Computed values

compound & system & functional & remark & anharmonic frequency (Morse estimate) [1/cm] \\
\hline
amorphous InGaZnO4 with 6.9 OH/nm² & band of the O-H stretch of weakly hydrogen-bonded OH bonded to Ga (one mode per cell) at the reacting site before the step O-H* + O-AlMe2* → (O)2AlMe* + CH4 (earlier: AlMe3 monomer binds at O-H and loses Me as CH4), 1.2 nm² surface cell & r2SCAN+rVV10 & such values missed their lab check in r2SCAN+rVV10; one small patch, and a learned potential made the glass; noisy force constants; rough for a hydrogen-bonded group & 3573 \\
hydroxylated monoclinic ZrO2(001), with 7.5 bridging OH per nm² & band of the O-H stretch of hydrogen-bonded OH bonded to two Zr (one mode per cell) at the reacting site after the step O-H* + HfCl4 → O-HfCl3* + HCl, 1.1 nm² cell & r2SCAN+rVV10 & such values missed their lab check in r2SCAN+rVV10; the product may have lower forms; rough for a hydrogen-bonded group & 2997 \\
α-cristobalite SiO2(101) with 4.9 single silanols per nm² & band of the O-H stretch of weakly hydrogen-bonded OH bonded to Si (the highest in wavenumber of 3 such; one mode per cell) at the reacting site after the step O-H* + HfI4 → O-HfI3* + HI, 1.6 nm² cell & r2SCAN+rVV10 & such values missed their lab check in r2SCAN+rVV10; the product may have lower forms; rough for a hydrogen-bonded group & 3590 \\
H2S/zb-ZnS(110) (one molecule per top-layer Zn, 1/3 dissociated into SH and H) & band of the less bonded S-H stretch of hydrogen-bonded SH2 bonded to Zn (one mode per cell), 1.2 nm² surface cell & r2SCAN+rVV10 & rough for a hydrogen-bonded group & 2283 \\